Computed values

[PBEsol] trigonal ScInN2 (P3m1): volume = 14.8 Å^3/atom
[r2SCAN] BaZnOTe (Cmcm): volume = 23.7 Å^3/atom